{"formula": "Sc3Zr2Sb3", "sg": "P6_3/mcm, No. 193", "xc": "r2SCAN+rVV10", "G-modulus [GPa]": 52, "Young's modulus [GPa]": 132}
{"formula": "orthorhombic perovskite CaRuO3", "xc": "r2SCAN", "G-modulus [GPa]": 83, "Young's modulus [GPa]": 218}
{"formula": "Ba2SnS3F2", "sg": "Pnma, No. 62", "xc": "r2SCAN", "G-modulus [GPa]": 23, "Young's modulus [GPa]": 59}
{"formula": "B20 RuGe", "sg": "P2_13, No. 198", "xc": "r2SCAN", "G-modulus [GPa]": 90, "Young's modulus [GPa]": 232}
{"formula": "Na10SrSn12", "sg": "I-43m, No. 217", "xc": "r2SCAN+rVV10", "G-modulus [GPa]": 12, "Young's modulus [GPa]": 32}
{"formula": "Ca3WO6", "sg": "R-3, No. 148", "xc": "r2SCAN+U", "G-modulus [GPa]": 53, "Young's modulus [GPa]": 138}
{"formula": "Sc3P2", "sg": "Pnma, No. 62", "xc": "r2SCAN+rVV10", "G-modulus [GPa]": 65, "Young's modulus [GPa]": 162}
{"formula": "L11 PtCu", "sg": "R-3m, No. 166", "xc": "r2SCAN+rVV10", "G-modulus [GPa]": 86, "Young's modulus [GPa]": 229}
{"formula": "Tm5Ni2Pd", "sg": "I4/mcm, No. 140", "xc": "r2SCAN", "G-modulus [GPa]": 11, "Young's modulus [GPa]": 30}
{"formula": "Ca2Ni2Cu", "sg": "Immm", "xc": "r2SCAN", "G-modulus [GPa]": 32, "Young's modulus [GPa]": 84}
{"formula": "Ca4Se3", "sg": "R-3m, No. 166", "xc": "r2SCAN", "G-modulus [GPa]": 24, "Young's modulus [GPa]": 61}
{"formula": "Gd3AlO", "sg": "P4/mbm, No. 127", "xc": "r2SCAN", "G-modulus [GPa]": 38, "Young's modulus [GPa]": 98}
{"formula": "Mg3Ta6O11", "sg": "P-3m1", "xc": "r2SCAN+rVV10", "G-modulus [GPa]": 101, "Young's modulus [GPa]": 261}
{"formula": "luzonite-type In0.75Ga0.25As", "sg": "P-43m, No. 215", "xc": "r2SCAN+rVV10", "G-modulus [GPa]": 32, "Young's modulus [GPa]": 82}
{"formula": "CaZn(AsO4)(OH)", "sg": "P212121", "xc": "r2SCAN", "G-modulus [GPa]": 48, "Young's modulus [GPa]": 122}
{"formula": "Fe2Co2Ge", "sg": "R-3m, No. 166", "xc": "r2SCAN", "G-modulus [GPa]": 103, "Young's modulus [GPa]": 263}